Task: estimate the r2SCAN result for La3AgO5 (space group Pnma).
Answer: energy of formation -3.02 eV/atom

Q: What does r²SCAN+U+rVV10 give for NdNi2SbO6 (space group P-1)?
A: The energy of formation is -2.01 eV/atom.

Task: estimate the r2SCAN result for Cs5BaMg6Mn6Bi12 (space group Pmmm).
Answer: energy of formation -0.42 eV/atom

Task: estimate the r2SCAN result for Sr6CaTa4V2O21 (space group C2).
Answer: energy of formation -3.22 eV/atom

Q: What does r2SCAN give for Y2CuHfO6 (space group P21/c)?
A: The energy of formation is -3.15 eV/atom.

Q: What does r2SCAN give for Ba5NiO2 (space group P21/m)?
A: The energy of formation is -1.37 eV/atom.

Q: What does r²SCAN+U give for BeMo2O4 (space group Fd-3m)?
A: The energy of formation is -1.96 eV/atom.

Task: estimate the r2SCAN result for BaCrMoTe4 (space group P-1).
Answer: energy of formation -0.79 eV/atom